DFT results

1. Ge(001)-(2×1), bare except at the reaction site, reaction SiH2Cl* → SiH2* + Cl* (decomposition of an adsorbed fragment; the group's Cl moves to a surface Ge atom that is three or more bonds from its site, and its Si atom bonds to a surface Ge atom that is two bonds from its site) at the two atoms of one dimer (Ge-SiH2Cl and Ge-Cl), in-plane supercell area 2.56 nm²: HSE06-D3(BJ)//r2SCAN+rVV10 (remark: not checked against measurements; the reference surface relaxed to a lower form) ΔEr (product at best site found) 0.08 eV
2. interstitial H atom in the vicinity of the a-La2O3/a-SiO2 interface, d = 5.3 Å from interface 2 into a-La2O3, bonding: 1 O (q = +1), 3 La (q = -1), EF = VBM of a-La2O3, reference: molecular H2: HISS (remark: one site in one model; the H stays a proton, with its electrons on the stack's own atoms; not converged with the cell's size; not checked against measurements) defect formation energy in charge state 0 0.83 eV
3. amorphous In-Zn-O with In:Zn = 2:1, O atom (bonded to 3 In and 1 Zn; 2.85 Å from the defect) at an O vacancy holding one H (charge +1; as H on metal; the missing O was bonded to 3 In; nearest metals In at 2.0 Å, In at 2.3 Å, In at 3.4 Å, In at 3.6 Å and In at 3.8 Å): r2SCAN meta-GGA (remark: not checked against measurements; a learned potential made the glass; without the cell's charged background, about 0.2 eV higher per unit of positive charge; with the core hole its sign may differ) initial-state O 1s binding energy relative to the average for oxygen in the defect-free film -0.09 eV, initial-state ΔBE(O 1s) vs. the same atom without the defect 0.12 eV
4. Au/Ir(100) (single adatom): r2SCAN+rVV10 (remark: this method missed its lab check on barriers) hopping diffusion barrier E_hop along the lowest-barrier direction 0.597 eV